Simulation summary

m-HfO2, P at the O position (P_O), on the O site with 3 Hf neighbours at a mean 2.08 Å, net spin 0 μB at charge +1 and 1 μB at charge 0 / DD-r2SCAN (remark: it has rearranged away from the named sites; a lower electronic state was found; one charge is never the lowest (negative U); the host also self-traps holes; such values missed their lab check) / classical (Franck-Condon) emission energy for radiative hole capture at charge 0: 1.80 eV / vertical photoionization energy for hole emission from charge state +1: 5.99 eV
zinc-blende AlP, Ge at the Al position (Ge_Al), charge +1, no free-carrier scattering, 1e20 defects/cm³ / HSE06 (partly with r2SCAN force constants) + T-matrix and Boltzmann transport (remark: the same calculation in r2SCAN missed its lab check on dopants that give free carriers) / lattice thermal conductivity at 300 K with defect scattering from the mass difference only: 62.2 W/m·K
amorphous InGaZnO4, O atom (neighbours Ga at 1.92 Å (which has 4 O), Ga at 1.94 Å (4 O), Zn at 1.99 Å (5 O), In at 2.28 Å (6 O); 2.47 Å from the defect) at an O vacancy (charge +2; the missing O was bonded to 2 In and 1 Ga; nearest metals Ga at 2.4 Å, In at 2.5 Å, In at 2.5 Å, Ga at 3.0 Å and Zn at 3.1 Å) / LAK with a full core hole on r2SCAN geometries (remark: such values missed their lab check; a learned potential made the glass) / change in oxygen K-edge X-ray absorption onset energy from that of the same atom without the defect: -0.33 eV / O K-edge NEXAFS centroid shift referenced to the same atom without the defect: 0.16 eV
the reaction Ta(CH3O)(NH)* → Ta(CH3O)* + NH* on N-terminated ε-TaN(10-11) / rev-vdW-DF2 (remark: this method missed its lab check; the saddle has no imaginary mode on a rigid slab) / E_TS − E_IS, with the adsorbed reactant as initial state: 0.74 eV
SiO2 on Si3N4, Si dangling bond (backed by two N and one O) (charge 0; spin moment 1 μB; 0.7 Å into the amorphous Si3N4 from the interface; nearest its centre are Si at 0.0 Å, O at 1.6 Å and N at 1.7 Å) in a stack / PBEsol on HSE06 geometries (remark: atoms' shifts narrowly missed their lab check; one small model of the interface) / defect-induced Si 2p core-level binding-energy shift without final-state effects, for an individual atom 2.9 Å from the defect centre: 0.01 eV / defect-induced N 1s core-level binding-energy shift without final-state effects, for an individual atom 3.1 Å from the defect centre: 0.00 eV / initial-state contribution to the defect-induced O 1s binding-energy shift ΔE_B, averaged over 2 atoms at a distance of 3.1 Å from the defect center: 0.01 eV / defect-induced Si 2p core-level binding-energy shift without final-state effects, for an individual atom 3.1 Å from the defect centre: 0.01 eV / defect-induced O 1s core-level binding-energy shift without final-state effects, for an individual atom 3.4 Å from the defect centre: -0.01 eV / defect-induced O 1s core-level binding-energy shift without final-state effects, for an individual atom 3.5 Å from the defect centre: 0.01 eV
amorphous oxide with a metal composition of In:Ga:Zn = 2:1:1, O atom (bonded to 2 In and 1 Zn; 3.17 Å from the defect) at an O vacancy holding one H (charge +1; as H on metal; the missing O was bonded to 4 In; nearest metals In at 2.0 Å, In at 2.3 Å, In at 2.5 Å, In at 2.7 Å and In at 3.6 Å) / r2SCAN meta-GGA (remark: not checked against measurements; a learned potential made the glass; without the cell's charged background, about 0.2 eV higher per unit of positive charge; with the core hole its sign may differ) / initial-state ΔBE(O 1s) vs. the O mean in the defect-free film: -0.27 eV / initial-state ΔBE(O 1s) vs. the same atom without the defect: 0.01 eV
amorphous ternary oxide containing indium and gallium in a mole ratio of 1 to 1, Ga atom (neighbours O at 1.82, 1.85, 1.88 and 1.94 Å; nearest metal Ga at 2.94 Å; 4.19 Å from the defect) at interstitial H (charge 0; as H on metal; nearest metals Ga at 1.9 Å, Ga at 2.5 Å, In at 2.7 Å, Ga at 2.7 Å and In at 2.7 Å) / LAK on r2SCAN geometries (remark: a learned potential made the glass; this form is never the stable one in HSE06) / s-orbital spin population in the atom's PAW sphere: 0.003 electrons / p-projected spin density integrated over the atomic PAW sphere: 0.004 electrons / d spin density integrated over the atom's PAW sphere: 0.001 electrons
slab model of the tetragonal ZrO2 (110) surface (P42/nmc, free-standing, 6 cation layers), indexed on a 3.6 × 3.6 × 5.2 Å cell, with 2 H2O taken up on each face per 26 Å² cell / HSE06 on r2SCAN+rVV10 geometries (remark: not checked against measurements; sensitive to the arrangement of H) / vacuum-level difference ΔE_vac between the two sides (absolute value): 0.01 eV / ionisation potential shift relative to the clean slab (measured from the bulk valence band maximum, averaged over the two faces): -2.03 eV
loss of one I atom from adsorbed Al(CH3)2I to the Mo(111) surface, leaving Al(CH3)2* and I* / harmonic transition-state theory on rev-vdW-DF2 (remark: this method missed its lab check on barriers) / base-10 logarithm of the forward reaction rate constant in s⁻¹ at 200 °C: 11.2 / base-10 logarithm of the forward reaction rate constant in s⁻¹ at 300 °C: 11.4 / base-10 logarithm of the forward reaction rate constant in s⁻¹ at 400 °C: 11.5 / log10 of the reverse rate constant in s⁻¹ at 300 °C, per site at unit coverages: 7.0 / log10 of the reactive sticking coefficient at 300 °C: 0.0
pristine W(110), reaction [C4H10O3P]H* + HfCp(NMe2)3 → [C4H10O3P]Hf(C5H5)(NMe2)2* + HNMe2 (HfCp(NMe2)3 = (cyclopentadienyl)tris(dimethylamido)hafnium) at a full inhibitor layer of butylphosphonic acid (bound by BuPO3H2 → PC4H10O3* + ½ H2; 5.4 per nm²), less one molecule per cell,, 1.48 nm² cell, gas at 10 Pa / transition-state theory on r2SCAN+rVV10 (remark: not checked against measurements; a higher saddle may lie on the way; a product has no bond to the surface, and might desorb; an unconfirmed saddle; the reference layer relaxed to a lower form; with estimated vibrations) / log10 of the reverse rate constant in s⁻¹ at 250 °C: 7.6
clean Si(100)-p(2×2) with buckled dimers, etch step (*Si)2(*SiI)SiI → the surface without it + SiI2(g) (SiI2 leaving, with its neighbour's I; once the site has reacted with 1 I2), 1.18 nm² cell / r2SCAN+rVV10 (remark: it's only for a move to another site; the saddle may be that of another motion) / zero-point energy correction to the barrier height: -0.08 eV
4H-SiC (space group P63mc, #186), Mg at the Si position (Mg_Si), 4H polytype, charge +1, spin 3/2, on the quasi-cubic site of Si, about C3v symmetry, nucleus: Mg with 4 C at 2.11 to 2.16 Å, part of the defect, 2.11 Å from the atom with the most spin / DD-PBE0 on HSE06 geometries / e²qQ/h for ²⁵Mg: 2.76 MHz / site spin magnetisation (Voronoi-cell integration): 0.144 electrons